Calculated properties

r²SCAN ΔSCF on r²SCAN+rVV10 geometries run on distorted cubic TaN(100) without adsorbates, O atom (bonded to H and C, and to Ta of the surface) of intact adsorbed MeOH, areal coverage of 0.65 per square nanometer (remark: its lab check passed, but had no case like this; the thin slab distorts; the surface is metastable, as it has a lower form; the slab is probably too thin, so it may be 0.4 eV off) finished: oxygen 1s electron binding energy below the Fermi level after calibration against a single experimental peak = 534.62 eV
r2SCAN run on a-InGaZnO (In:Ga:Zn = 1:1:2), Ga atom (bonded to 5 O; 3.73 Å from the defect) at an O vacancy holding one H (charge -1; as H on metal; the missing O was bonded to 1 In and 2 Zn; nearest metals Zn at 1.6 Å, Zn at 1.9 Å, In at 2.0 Å, Zn at 3.0 Å and Zn at 3.1 Å) (remark: such values missed their lab check; a learned potential made the glass; it may ionize in a larger cell; metals trap two of the electrons, and in HSE06 such forms are almost never as stable as charge +1) finished: ⁷¹Ga NMR quadrupolar coupling parameter C_Q = -28.1 MHz, EFG tensor asymmetry = 0.53
rev-vdW-DF2 run on reaction AlH2(MeCp)* → AlH2* + (MeCp)* on Al/Sc-terminated Al3Sc(111) (remark: DFT didn't follow the whole path) finished: stretched Al-C bond length in the TS geometry (bond breaking) = 2.59 Å, magnitude of the imaginary frequency at the transition state in the rigid-slab approximation = 93 1/cm, net QTAIM charge on the adsorbate in the transition state = -0.98 e, ZPE difference between transition state and initial state = -0.06 eV
r²SCAN+rVV10 run on 5-layer stack of WS2 in AbA BcB CaC AbA BaB stacking, stacking sequence read from the bottom up, capital letters denote anions (remark: not checked against measurements) finished: vacuum-aligned CBM at K (top-side vacuum reference) = -4.153 eV, projected weight of the lowest-energy conduction band state on layer 1 from the bottom = 100 %, projected weight of the lowest-energy conduction band state on layer 2 from the bottom = 0.00 %, projected weight of the lowest-energy conduction band state on layer 3 from the bottom = 0.00 %, projected weight of the lowest-energy conduction band state on layer 4 from the bottom = 0.00 %, projected weight of the lowest-energy conduction band state on layer 5 from the bottom = 0.00 %